Computed values

PBEsol+DMFT gives cubic Mn2FeAs (110) (space group F-43m, no. 216) (10.0 Å film) a maximum dynamically screened moment of a d shell in the paramagnetic state of 3.353 μB and a largest instantaneous d-shell magnetic moment of 3.547 μB.

r2SCAN meta-GGA gives monoclinic Ga19Sn2P15Sb6 (space group Cm, no. 8) (close pair) an a-axis length of 7.027 Å, a lattice parameter b of 12.15 Å, a c lattice constant of 23.00 Å and a shortest Sn–Sn distance of 3.852 Å.

r2SCAN meta-GGA predicts that a neutral vacant Ge site in a sheet of AlGeTe3 (40-atom cell, from the pure elements) has an energy of formation of 2.4 eV.

r2SCAN meta-GGA gives tetragonal Mo2RuNi (100) (space group I4/mmm, no. 139) (5.7 Å film) a D(E) averaged from about 0.2 eV below to about 0.2 eV above E_F of 0.986 states/eV per atom.

HSE06 hybrid DFT predicts that Al substituting for In in BiInO3 (space group Pnma) (1 in 8) has a calculated largest energy gap near the Fermi level of 3.835 eV and a calculated highest occupied to lowest unoccupied eigenvalue gap of 3.835 eV.

r2SCAN+D3(BJ)+SOC gives rhombohedral SrMg2Zn2In2 (space group R-3m, no. 166) a D(E) averaged from about 0.2 eV below to about 0.2 eV above E_F of 0.268 states/eV per atom.

HSE12 gives the (010) surface of CsCNSe (space group Pnma) (6.3 Å film) a calculated smallest valence-to-conduction band gap at the same k-point of 5.007 eV.

r2SCAN+D3(BJ)-ATM predicts that a neutral I vacancy in Cd4AsSe2I (space group I-42m) (32-atom cell, from the pure elements) (remark: doubtful: it includes the strain energy of another functional's geometry) has an energy of formation of 3.5 eV.

GW (G₀W₀@r2SCAN) gives α-quartz germanium dioxide (space group P3121, no. 152) a calculated largest energy gap near the Fermi level of 6.447 eV and a calculated highest occupied to lowest unoccupied eigenvalue gap of 6.447 eV. Experimentally, it has a band gap of 6.6 eV (hexagonal, quartz type).

r2SCAN meta-GGA predicts that a neutral Co-on-Ti antisite (site 2 of 3) in Ti3Nb3Co7 (space group R3m) (52-atom cell, from the pure elements) (remark: doubtful) has an energy of formation of 0.6 eV.

r2SCAN meta-GGA predicts that tetragonal Na3SbO4 (sodium orthoantimonate) (space group P4122, no. 91) has a formation energy per atom of -1.8 eV atom⁻¹. Experiment gives Na3SbO4 (phase not stated) a formation enthalpy of -352 kcal/mol (298 K).

SevenNet-0 (machine-learned potential) predicts that a Bi dopant on a Si site (5-fold site) in tetragonal GdCoSi3 (space group I4mm, no. 107) (1 in 15) has a substitution energy of 1.5 eV.

HSE06 hybrid DFT predicts that a neutral vacant Ir site in rhombohedral Sr2Ir3Rh (space group R-3m, no. 166) (24-atom cell, from the pure elements) (remark: doubtful: it includes the strain energy of another functional's geometry) has an energy of formation of 1.2 eV.

r2SCAN meta-GGA predicts that orthorhombic Al4NP2As (space group Pmm2, no. 25) has an a-axis length of 3.697 Å, a lattice parameter b of 7.523 Å, a c lattice constant of 5.151 Å, a ρ of 3.000 g cm⁻³, a mean nearest-neighbor separation of 2.153 Å and an average distance d_avg from As to the 4 nearest atoms of 2.433 Å.

mBEEF gives the (110) surface of Nb2CrRu (space group P4/mmm) (6.6 Å film) (remark: doubtful: it includes the strain energy of another functional's geometry) a surface energy of 2.6 J/m^2.

HSE06 hybrid DFT predicts that a neutral Cr-on-vanadium antisite defect (8-fold site) in tetragonal V4W3Cr (space group P4/mmm, no. 123) (32-atom cell) has a D(E) averaged from about 0.4 eV below to about 0.4 eV above E_F of 0.720 states/eV per atom.